| formula | symmetry | system | method | remark | result | measured |
|---|---|---|---|---|---|---|
| Sc2Y2AlN5 | #12 | - | GGA-PBEsol | - | calculated direct band gap 0.986 eV | - |
| V2Ag4GaSi | #166 | - | GGA-PBE | - | mean atomic volume 16.4 Å^3/atom | - |
| B2NSb | #12 | - | r2SCAN+rVV10 | doubtful: the cells may differ in a second way, such as a distortion that only some of them made, so their differences needn't come from the stated change | mean atomic volume 12.9 Å^3/atom | - |
| PbSrPt2O6 | P-6m2 | - | r²SCAN | doubtful | harmonic average of the effective mass of holes over crystal directions 2.096 m₀ | - |
| MnAu | Pm-3m | - | PW91 | - | electronic density of states near the Fermi level (within about 0.4 eV) 0.556 states/eV per atom; highest spin moment of any atom 3.732 μ_B | MnAu (CsCl type, tetragonally distorted at room temperature, P4/mmm): ordered moment 4.6 μB (for Mn, extrapolated to 0 K) |
| InAl5As6 | #156 | shear strain of +2.4% between the [1-100] and [11-20] directions | GGA-PBEsol | doubtful | mean high-frequency relative permittivity 10.36; directionally averaged long-wavelength refractive index 3.218 | - |
| Cu6SnGe | #25 | - | GGA-PBE | - | longest Ge–X distance (X = first-shell neighbor) 2.773 Å | - |
| Ba3Zr2SnO9 | #123 | under 4 GPa pressure | r²SCAN | - | mean atomic volume 14.3 Å^3/atom | - |
| NiPb3P4 | #121 | - | r²SCAN | - | electronic density of states near the Fermi level (within about 0.2 eV) 0.219 states/eV per atom | - |
| Cd3Zn3SSe5 | #156 | - | MACE-MPA-0+D3(BJ) (machine-learned potential) | - | C44 12.29 GPa; VRH Poisson's ratio 0.362; isotropic aggregate VP 3.850 km s⁻¹; polycrystalline transverse sound velocity 1.789 km s⁻¹; elastic Debye temperature θD 204.7 K | - |
| ScV3CdO8 | Cmc21 | - | PBE+U | - | magnetization M 0.00 μ_B/atom | - |
| Ti2Nb2CN3 | #47 | - | PET-OMAD-S (machine-learned potential) | - | mean atomic volume 10.1 Å^3/atom | - |
| SnPbSi6 | #160 | - | GFN1-xTB (tight binding) | - | VRH shear modulus G 18.46 GPa; E_Hill 48.85 GPa; C11 94.25 GPa; C12 43.00 GPa; C13 19.95 GPa; C33 70.63 GPa | - |
| cubic strontium titanium oxide | #221 | under 7.5 GPa pressure | GGA-PBE | - | cell length a 3.888 Å; density ρ 5.183 g cm⁻³; ⟨dNN⟩ 2.105 Å; ⟨d⟩ from the Ti site to its 6 NNs 1.944 Å | SrTiO3 (Pm-3m) at ambient pressure: density 5.13 g/cm³ (specific gravity); SrTiO3 (cubic perovskite, Pm-3m) at ambient pressure: a = 3.905 Å (bulk) |
| Ti2Cl3I3 | #6 | - | HSEsol | - | magnetization M 0.00 μ_B/atom | - |
| CdZnSn2O6 | #146 | uniaxial [0001] strain of +2.25% | GGA-PBEsol | - | mean atomic volume 12.2 Å^3/atom | - |